Simulation summary

formula & system & method & remark & result \\
\hline
H-terminated Si(100)-(2×1) (one H per dimer atom) & band of the bend of SiH bonded to three Si (2 modes per cell) at the reacting site before the step Si-H* + Hf(NEtMe)4 → Si-NEtMe* + HfH(NEtMe)3, in-plane cell area of 1.2 nm² & rev-vdW-DF2 & - & harmonic wavenumber (intensity-weighted mean) 592 cm-1 \\
α-cristobalite SiO$_{2}$(101) surface with 4.9 single silanol groups per nm² & band of the O-H stretch of hydrogen-bonded OH bonded to Hf and Si (one mode per cell) at the reacting site after the step O-H* + HfCl4 → O-HfCl3* + HCl, in-plane cell area of 1.6 nm² & rev-vdW-DF2 & such values missed their lab check in r2SCAN+rVV10; the product may have lower forms & harmonic wavenumber 3392 cm-1 \\